At the rev-vdW-DF2//r2SCAN+rVV10 level, the reaction BH3(g) + H* → BH2* + H2(g) (exchange with a surface group; the two bonds swap partners) at a surface Si atom on H-passivated Si(001)-(2×1) with +3.0% biaxial in-plane strain (A = 2.51 nm² per surface cell) (remark: not checked against measurements) shows a pre-reaction adsorption energy, negative when bound of -0.83 eV, a ΔE_rxn from the separated reactants to the separated products of -0.18 eV, a product-complex energy relative to the separated reactants (products adsorbed, not yet desorbed) of -0.23 eV and a desorption energy of the gaseous product of 0.04 eV.
According to rev-vdW-DF2//r2SCAN+rVV10, the etch step (*O)2SiF2 + PF5(g) → (*O)SiF3 + *OPF4 (PF5 breaking the Si-O back bond; once the site has reacted with 1 HF) on α-cristobalite SiO2(101) with 4.9 single silanols per nm² (1.63 nm² cell) (remark: not checked against measurements) has an initial-state adsorption energy Ead (negative for binding) of -0.25 eV, an energy of the product state with respect to the non-interacting reactants of 0.46 eV and a ΔEr for the best of the sites examined (separated reactants to product) of 0.29 eV.